Computed values

According to r²SCAN, Sr2Au3 (R-3m, no. 166) has a Fermi-level DOS including spin-orbit effects of 0.49 per eV per atom. According to r²SCAN, Ba2Zn3In4Sn (P-4m2, no. 115) has a Fermi-level DOS including spin-orbit effects of 0.37 per eV per atom.